Calculated properties

When the (Ti_Al + Zn_Al) complex in AlN (charge +1, spin 1/2, about Cs symmetry, nucleus: N with 3 Al at 1.85 to 1.88 Å and 1 Zn at 1.95 Å, 3.29 Å from the atom with the most spin, mean of 2 alike) is calculated with DD-PBE0 on HSE06 geometries, the ¹⁴N isotropic hyperfine coupling constant is 2.71 MHz, the ¹⁴N anisotropic hyperfine constant b (A∥ = a + 2b) is 3.64 MHz, the C_Q(¹⁴N) is 1.14 MHz and the local spin population from Voronoi analysis is 0.068 electrons.
When the (Al_B + B_N) complex in h-BN (at the measured lattice, charge +1, spin 1/2, about Cs symmetry, nucleus: N with 3 B at 1.45 to 1.47 Å, 2.41 Å from the atom with the most spin, mean of 2 alike) is calculated with PBEsol on HSE06 geometries, the ¹⁴N isotropic hyperfine coupling constant is 1.43 MHz, the ¹⁴N anisotropic hyperfine constant b (A∥ = a + 2b) is 1.69 MHz, the C_Q(¹⁴N) is -0.25 MHz and the local spin population from Voronoi analysis is 0.029 electrons.